Calculated properties

compound, case, method, remark, absolute IR intensity A per cell (E-field perpendicular to the surface) [km/mol]
a-SiO2 surface at a coverage of 4.1 OH/nm², "band of the antisymmetric C-H stretch of CH3 bonded to N (the highest in wavenumber of 3 such; one mode per cell) at the reacting site before the step O-H* + (O)2Hf(NEtMe)2* → (O)3Hf(NEtMe)* + HNEtMe (earlier: Hf(NEtMe)4 binds at O-H and loses NEtMe as HNEtMe, then the grafted group loses NEtMe as HNEtMe to another O-H), 1.5 nm² surface cell", DFT (PBEsol), "not checked against measurements; one small patch, and a learned potential made the glass", 3.9
Si(001)-(2×1) slab with the remaining surface sites passivated by hydrogen, "band of the bend of H bonded to Ge and Si (mixed with the bend of GeH bonded to two Si; the lower in wavenumber of 2 such; one mode per cell) at the reacting site after the step Cl* + H* → HCl(g) (with both atoms from the first of two neighbouring top atoms that aren't dimerised (SiH-Cl and GeH-H); each site atom also has an outer H), 2.4 nm² surface cell", r2SCAN+rVV10, not checked against measurements; the product may have lower forms, 0.0